Calculated properties

Q: What does DFT-LDA give for a (010)-oriented CaAu3Sn3 surface in P2_1/m, #11 (film 9.4 angstroms in thickness)?
A: The D(E) averaged from about 0.2 eV below to about 0.2 eV above E_F is 0.393 states/eV per atom.

Task: estimate the HSE result for a neutral missing silver atom (site 2 of 3) in Pt2Ag3 in P2/m, #10 (supercell size: 30 atoms, chemical potential limit: Pt-rich) (remark: doubtful: it includes the strain energy of another functional's geometry).
Answer: energy of formation 1.11 eV